First-principles data

compound & space group & system & functional & result \\
\hline
In$_{8}$Sn & I4/mmm, No. 139 & - & r2SCAN & number of electrons in occupied 5s states per In atom 1.3; DOS-weighted average of E − E$_{F}$ over occupied In 5s states -4.52 eV; number of electrons in occupied 5p states per In atom 1.7; DOS-weighted average of E − E$_{F}$ over occupied In 5p states -3.67 eV; number of electrons in occupied 5s states per Sn atom 1.6; DOS-weighted average of E − E$_{F}$ over occupied Sn 5s states -6.53 eV \\
EuHO$_{4}$P & P2$_{1}$/c, No. 14 & - & r2SCAN & saturation magnetisation μ_0M_s 0.97 T \\
Cl$_{6}$Rb$_{3}$Ti & C2/c, No. 15 & - & r2SCAN+U+rVV10 shifted to the HSE06 gap & n(0) 1.69; optical permittivity ε$_{opt}$ 2.87; RI at 589 nm 1.72; birefringence Δn at long wavelengths 0.014; Δn(589 nm) 0.016; Abbe value 32 \\
Ra$_{2}$CmTaO$_{6}$ & Fm$\bar{3}$m, No. 225 & - & r2SCAN & volume 16.2 Å3/atom \\
La$_{2}$Ni$_{7}$ & P6$_{3}$/mmc, No. 194 & - & r2SCAN & incompressibility 131 GPa \\
Au$_{2}$SnY & Fm$\bar{3}$m, No. 225 & 119Sn Mössbauer spectrum & r2SCAN & Sn Mössbauer shift δ (w.r.t. CaSnO$_{3}$ or SnO$_{2}$) 2.10 mm/s; quadrupole splitting (QS) at the Sn site 0.00 mm/s \\
Li4Ni3SnO8 & C2/m & - & r2SCAN+U & average Li Bader charge 0.91 e; average Ni Bader charge 1.37 e; average Sn Bader charge 2.50 e; average O Bader charge -1.28 e \\
CLi$_{3}$NiO$_{7}$P & P2$_{1}$/m, No. 11 & - & r2SCAN+U shifted to the HSE06 gap & refractive index n$_{b}$ at 589 nm 1.60; real part of the refractive index at 589 nm with the electric field 23° off the a axis 1.66; principal index of refraction at λ = 589 nm with vibration direction 17° from c 1.70 \\
Ir2PdSn4 & R-3m & - & r2SCAN & width of the hyperbolic region 0.00 eV; interband ε$_{2}$ averaged over 800–2500 nm 29 \\
GeSb$_{3}$Zr$_{5}$ & P6$_{3}$/mcm, No. 193 & - & r2SCAN & lightness (L*) 76; CIELAB red-green coordinate a* 3; yellowness (b*) 6; C* 7 \\
CrCsCuF$_{6}$ & Imma, No. 74 & - & r2SCAN+U & ΔE$_{f}$ -2.73 eV per atom \\
Cl$_{6}$K$_{2}$NaSb & P2$_{1}$/c, No. 14 & - & r2SCAN+rVV10 & number of electrons in occupied 3p states per K atom 6.0; DOS-weighted average of E − E$_{VBM}$ over occupied K 3p states -12.10 eV; number of electrons in occupied 5s states per Sb atom 2.0; DOS-weighted average of E − E$_{VBM}$ over occupied Sb 5s states -6.85 eV; number of electrons in occupied 5p states per Sb atom 1.9; number of electrons in occupied 3p states per Cl atom 5.6 \\
Ag$_{5}$Al$_{2}$ & P$\bar{1}$, No. 2 & - & r2SCAN & interband ε$_{2}$ averaged over 800–2500 nm 27 \\
CoTe$_{4}$V & P2/m, No. 10 & - & r2SCAN+rVV10 & number of electrons in occupied 3d states per Co atom 8.0; DOS-weighted average of E − E$_{F}$ over occupied Co 3d states -1.64 eV; number of electrons in occupied 3d states per V atom 3.9; DOS-weighted average of E − E$_{F}$ over occupied V 3d states -1.58 eV; number of electrons in occupied 5s states per Te atom 1.9; DOS-weighted average of E − E$_{F}$ over occupied Te 5s states -11.26 eV \\
Fe$_{2}$GaIr & P4/mmm, No. 123 & - & r2SCAN & N(E$_{F}$) 0.48 per eV per atom \\
C$_{5}$H$_{6}$N$_{4}$ & P$\bar{1}$, No. 2 & - & r2SCAN+rVV10 & number of electrons in occupied 2p states per C atom 2.6; DOS-weighted average of E − E$_{VBM}$ over occupied C 2p states -5.48 eV; number of electrons in occupied 1s states per H atom 0.6; DOS-weighted average of E − E$_{VBM}$ over occupied H 1s states -6.48 eV; number of electrons in occupied 2p states per N atom 3.9; DOS-weighted average of E − E$_{VBM}$ over occupied N 2p states -3.81 eV \\
NiHfON & P21/m & - & HSE06 & computed minimum direct band gap 1.26 eV \\
Pt$_{2}$Ru & Immm, No. 71 & - & r2SCAN & optical dielectric constant (real part, 633 nm) -25; ε$_{2}$ at 633 nm 35 \\
Ba$_{3}$Br$_{2}$S$_{4}$ & C2/c, No. 15 & - & r2SCAN+rVV10 & mean atoms-in-molecules (AIM) basin volume for Ba 27.0 Å³; mean atoms-in-molecules (AIM) basin volume for S 28.5 Å³; mean atoms-in-molecules (AIM) basin volume for Br 41.6 Å³ \\
Bi$_{2}$Mg & I4/mmm, No. 139 & - & r2SCAN+rVV10 & unscreened intraband plasma energy 7.43 eV; smallest eigenvalue of the unscreened plasma frequency tensor 4.35 eV; lowest plasmon energy 14.72 eV; Q$_{LSP}$ (−ε′/ε″) at 633 nm 0.48; solar absorptance α$_{s}$ (opaque) 27 %; visible light transmittance of a 10 nm film 30 % \\
NiSc$_{2}$Se & Cmcm, No. 63 & - & r2SCAN & computed E$_{g}$ 0.00 eV \\
HoHg2 & P6/mmm & - & r2SCAN & Ho 5d partial density of states at the Fermi level per eV per Ho atom 1.01; Hg 5d partial density of states at the Fermi level per eV per Hg atom 0.025 \\
BiO$_{6}$RbTi$_{2}$ & C2/c, No. 15 & - & r2SCAN & volume 17.7 Å3/atom \\
Bi$_{3}$Ga$_{3}$La$_{10}$ & P$\bar{6}$2m, No. 189 & - & r2SCAN & average La Bader charge 1.08 e; average Ga Bader charge -1.75 e; average Bi Bader charge -1.68 e \\
Ba$_{4}$Fe$_{3}$O$_{10}$ & Cmce, No. 64 & - & r2SCAN+U & shortest Fe–O bond length 1.81 Å; shortest Ba–O bond length 2.62 Å \\
CdF$_{6}$Mo & R$\bar{3}$, No. 148 & - & r2SCAN+U & valence band effective density of states N$_{v}$ at 300 K 1.2e+21 cm⁻³; energy separation to the next valence band of the same spin 0.00 eV; absolute energy difference between the majority- and minority-spin VBMs 2.66 eV \\
HgK$_{2}$NpO$_{6}$ & C2/m, No. 12 & - & r2SCAN & modulus of the Hg atomic spin moment with SO coupling 0.00 μB; net spin magnetisation including spin-orbit coupling 0.00 μB per formula unit \\
Cd$_{4}$CuLa$_{2}$Ni & Amm2, No. 38 & - & r2SCAN & average La Bader charge 1.35 e; average Ni Bader charge -0.65 e; average Cu Bader charge -0.60 e; average Cd Bader charge -0.36 e \\
Sr2CaPd2Pt7 & R-3m & - & r2SCAN & interband ε$_{2}$ at 0.5 eV 67; interband ε$_{2}$ at 0.75 eV 51; interband ε$_{2}$ at 1 eV 47; interband ε$_{2}$ at 1.25 eV 30; interband ε$_{2}$ at 1.5 eV 36; interband ε$_{2}$ at 2 eV 21 \\
Li$_{2}$O$_{3}$Te & C2/c, No. 15 & - & r2SCAN+rVV10 & C11 36.2 GPa; C12 32.6 GPa; C13 9.8 GPa; C22 110 GPa; C23 15.2 GPa; C33 32.8 GPa \\
Tl2U2HfSe6 & C2/m & - & r2SCAN+rVV10 & average Tl Bader charge 0.59 e; average U Bader charge 1.82 e; average Hf Bader charge 2.04 e; average Se Bader charge -1.14 e \\
Pr$_{3}$Zn$_{11}$ & Immm, No. 71 & - & r2SCAN & width of the hyperbolic region 0.00 eV; interband ε$_{2}$ averaged over 800–2500 nm 45 \\